Calculated properties

| formula | symmetry | system | method | remark | electron affinity [eV] |
|---|---|---|---|---|---|
| rhombohedral HgSeSnTe | #160 | 2D slab, 1-layer-thick film | PBE+D3(BJ) | doubtful | 4.52 |
| orthorhombic ordered Ge0.5Sn0.5O2 | #65 | (100) face, slab thickness = 13.1 Å | revTPSS | - | 7.24 |